DFT results

With phonons alone in r2SCAN, at 300 K, we obtain for Sc$_3$PS$_2$ (No. 71) an electronic mean free path ℓ at T = 300 K calculated with r²SCAN of 6.9 nm. With r2SCAN+U, we obtain for Ba2GdCu3O6 (P4/mmm) a net spin moment of 0.0 μB per atom. Calculations on Tb3OsB7 (Cmcm) with DFT-r2SCAN yield a formation energy from the elements of -0.7 eV/atom. Calculations on Ba3In2O6 (I4/mmm) with DFT-r2SCAN yield a formation energy from the elements of -2.4 eV/atom. With PBEsol, harmonic, we obtain for MgHg$_2$Se$_3$ (magnesium mercury selenide) (No. 44) a lowest Γ-point optical phonon frequency (PBEsol, negative if imaginary) of 24 cm⁻¹, an ω$_{max}$(Γ) (PBEsol, no NAC) of 278 cm⁻¹, a min ω$_{ph}$(q) over cell-doubling q (PBEsol, < 0 if imaginary) of 19 cm⁻¹, a most negative phonon frequency (PBEsol, 0 if no imaginary modes) of 0 cm⁻¹, a maximum phonon frequency (PBEsol) of 281 cm⁻¹ and a mean vibrational frequency calculated with the PBEsol functional of 129 cm⁻¹. Calculations on Y2ScN3 (P-3m1) with r2SCAN's bands fitted to HSE06's (with spin-orbit coupling) yield an E$_g$ of the adopted band structure in HSE06 with spin-orbit interaction of 0.97 eV. With DFT-r2SCAN, we obtain for the (110) face of TlZr3N (Pm-3m) a surface formation energy of 1.6 J m⁻². With r2SCAN+rVV10, we obtain for Cs2TiCl6 (Fm-3m) a volumetric mass density of 3.34 g/cc, a decomposition energy (negative if stable) of -73 meV per atom and a cohesive energy E$_c$ of 3.83 eV/atom. Experimentally, it has a density of 3.28 g/cm³ (298 K). Calculations on BaLu$_2$O$_4$ (barium lutetium oxide) (No. 62) with r2SCAN0 yield a net spin moment of 0.0 μB per atom. Calculations on LiCa$_2$CuN$_2$ (lithium calcium copper nitride) (No. 136) with DD-r2SCANH with spin-orbit coupling yield a smallest vertical gap relative to the band gap E$_g$, both from DD-r2SCANH of 0.00 eV. With DFT-r2SCAN, we obtain for Ta3C2 (R-3m) a net spin moment of 0.0 μB per atom. Calculations on alpha-manganese molybdate (temperature: 300) with Boltzmann equation in PET-OMat, on a structure that the potential relaxed and DFT didn't (remark: without scattering by spins) yield an average phonon thermal conductivity at 300 K from Boltzmann transport with an ML potential of 1.35 W/(m·K), a lattice thermal conductivity (LTC) along the highest-LTC direction, MLFF-based BTE, 300 K of 1.44 W/(m·K), a lowest directional lattice thermal conductivity at 300 K from the Boltzmann transport equation with a machine-learning interatomic potential of 1.20 W/(m·K), a κ$_L$ anisotropy (max/min) at 300 K from the phonon BTE with an ML potential of 1.21, a mean phonon thermal conductivity κ$_{ph}$ at 300 K for isotopically pure material (Boltzmann transport, machine-learned force field) of 1.35 W/(m·K) and a κ$_L$ along a at 300 K (MLIP, BTE) of 1.41 W/(m·K). Calculations on Au$_3$GeP$_7$ (No. 11) with DFT-r2SCAN yield a volume per atom of 19 Å3/atom. Calculations on the (100) surface of AgAlCl4 (I-4) with DFT-r2SCAN yield an ionisation energy of 7.7 eV. With DFT-PBEsol, we obtain for intermetallic CaMg$_4$Zn (No. 51) a bulk modulus of 37 GPa. With DFT-r2SCAN, we obtain for In$_2$AlN$_3$ (indium aluminum nitride) (No. 8) a net spin moment of 0.0 μB per atom.